Li₂AgAsI₆ (space group R3̄, No. 148), under 2 GPa / SevenNet-l3i5 (machine-learned potential) / volume per atom 29.9 Å3/atom